Computed values

BH2Cl* → BHCl* + H* on Ru(0001)
functional: harmonic transition-state theory on RPBE//rev-vdW-DF2
200 °C forward rate constant, log10(k/s⁻¹): 12.1
300 °C forward rate constant, log10(k/s⁻¹): 12.4
400 °C forward rate constant, log10(k/s⁻¹): 12.6
log10(k_rev/s⁻¹) at 300 °C, per site at unit coverages: 11.8
log10 of the reaction probability per incident gas molecule at 300 °C: 0.0

SiBr3N(CH3)2* → SiBr2N(CH3)2* + Br* on the Si-terminated (10-11) surface of hexagonal MoSi2
functional: harmonic transition-state theory on r2SCAN+rVV10//rev-vdW-DF2
remark: the same calculation in rev-vdW-DF2 missed its lab check on barriers; the saddle is mainly another motion than the bond's breaking
200 °C forward rate constant, log10(k/s⁻¹): 4.5
300 °C forward rate constant, log10(k/s⁻¹): 5.7
400 °C forward rate constant, log10(k/s⁻¹): 6.6
log10 of the reaction probability per incident gas molecule at 300 °C: -6.3

the reaction MoH2Cp2* → MoH2(Cp)* + (Cp)* on Mo(110) precovered with 1.7 (Cp) per nm², 1.75 nm² cell
functional: harmonic transition-state theory on r2SCAN+rVV10//rev-vdW-DF2
remark: the same calculation in rev-vdW-DF2 missed its lab check on clean surfaces' barriers; the barrier may be far too high, as the path may not begin at the reactant's lowest pose; may be too fast, as any rise to the separated fragments isn't counted
200 °C forward rate constant, log10(k/s⁻¹): 1.8
300 °C forward rate constant, log10(k/s⁻¹): 3.8
400 °C forward rate constant, log10(k/s⁻¹): 5.2
log10 of the reactive sticking probability at 300 °C, assuming no blocking by the layer: 0.0

surface reaction CH3CHCH2_ads → CH2CHCH2_ads + H_ads on Rh(111) with 9.9 × 10¹⁴ cm⁻² of preadsorbed CO, 1.01 nm² cell
functional: harmonic transition-state theory on optB88-vdW//rev-vdW-DF2
remark: the same calculation in rev-vdW-DF2 missed its lab check on clean surfaces' barriers
200 °C forward rate constant, log10(k/s⁻¹): 9.4
300 °C forward rate constant, log10(k/s⁻¹): 9.9
400 °C forward rate constant, log10(k/s⁻¹): 10.3
log10(k_rev/s⁻¹) at 300 °C, per site at unit coverages: 8.1